{"compound": "Sc3GeN2", "space_group": "P63/mmc", "system": "(10-12) surface", "method": "DFT-r2SCAN", "work function Φ [eV]": 3.15}
{"compound": "FeAl5(112) surface", "space_group": "I4/mcm, tetragonal", "method": "DFT-r2SCAN", "work function Φ [eV]": 4.24}